Computed values

α-aluminium oxide (R-3c, rhombohedral), hafnium-vacancy pair (Hf(Al)–Vac(Al)), charge -3, spin 1/2, about C1 symmetry, nucleus: Al with 6 O at 1.81 to 2.00 Å, 3.42 Å from the atom with the most spin | DD-PBE0 on HSE06 geometries (remark: the sign means little, as η is near 1) | quadrupole coupling constant CQ(²⁷Al): 3.41 MHz
wurtzite aluminium nitride (P63mc, hexagonal), germanium-oxygen pair (Ge(Al)–O(N)), charge -1, spin 1/2, about C1 symmetry, nucleus: Al with 4 N at 1.88 to 1.90 Å, 5.15 Å from the atom with the most spin | PBEsol on HSE06 geometries (remark: this charge is never the stable one) | quadrupole coupling constant CQ(²⁷Al): 2.01 MHz | Voronoi spin population of the atom: 0.008 electrons